## SrPd2InSi in P4/nmm, (100) surface, 4.3 Å film
r2SCAN+SOC results
surface energy per unit area: 0.91 J/m^2

## AgAlSe2 in R-3m
r2SCAN results
unit-cell parameter a: 3.734 angstrom
length of lattice vector c: 22.98 angstrom

## Zr<sub>2</sub>Sn in I4/mcm, no. 140
r2SCAN results
density of states N(E) averaged over approximately E<sub>F</sub> ± 0.2 eV: 0.411 states/eV per atom

## ScZrIn in I4mm, no. 107, (100)-oriented surface, 8.2 Å thin film
r2SCAN results
workfunction: 3.04 eV

## Pt2Se3Te in C2/m, Sb substituting for Pt (next to 5 Se and 1 Te), 1 in 12
rVV10 results
substitution energy E<sub>sub</sub>: 0.80 eV

## SrCuCo2F8 in Cmmm
PBEsol results
lowest optical phonon frequency at Γ (imaginary shown as negative): 20.02 cm-1

## ZrAuGe<sub>2</sub> in C2/m, no. 12
PBEsol results
density of states N(E) averaged over approximately E<sub>F</sub> ± 0.4 eV: 0.437 states/eV per atom

## Ti<sub>5</sub>Cu<sub>2</sub>Ni in I4/mmm, no. 139
MACE-MPA-0 (machine-learned potential) results
B<sub>0</sub>: 122 GPa

## SrSnF6 in Fm-3m
PBEsol+D3(BJ) results
arithmetic mean of the Voigt and Reuss shear moduli: 20.84 GPa
Young's modulus E in the Hill approximation: 55.65 GPa
C<sub>11</sub>: 151.2 GPa
C<sub>12</sub>: 8.75 GPa
C<sub>44</sub>: 6.07 GPa

## ZrInSb<sub>2</sub> in Amm2, no. 38, (010)-oriented surface, 5.9 Å thin film
MACE-MPA-0 (machine-learned potential) results
surface energy per unit area: 0.75 J/m^2

## Fe<sub>3</sub>Ir<sub>8</sub> in C2/m, no. 12
PBEsol results
magnetization M: 0.63 μ_B/atom

## MgHfPt2Bi2 in I-42d
PBEsol results
C<sub>33</sub>: 161.9 GPa
C<sub>44</sub>: 42.64 GPa
Hill-averaged Poisson ratio: 0.334
speed of sound (longitudinal, polycrystalline): 3.599 km/s
aggregate shear-wave velocity V<sub>S</sub>: 1.796 km/s
Debye temperature derived from elastic moduli: 212.8 K

## rutile-type iridium oxide, Ca on the Ir site (CaIr), 1-in-8 replacement
MS2 results
remark: doubtful: it includes the strain energy of another functional's geometry
substitution energy E<sub>sub</sub>: -3.22 eV

## Sr4GeTeI2 in P2/m, neutral I-on-Te antisite, 32-atom cell, from the pure elements
r2SCAN results
formation energy: 1.15 eV

## CoNiTe<sub>4</sub> in C2/m, no. 12, (010)-oriented surface, 5.7 Å thin film
SevenNet-l3i5 (machine-learned potential) results
surface energy per unit area: 0.50 J/m^2

## Ag2CuAl in P2/m, neutral C interstitial, 32-atom cell, from the pure elements
PET-OMat-S (machine-learned potential) results
formation energy: 2.18 eV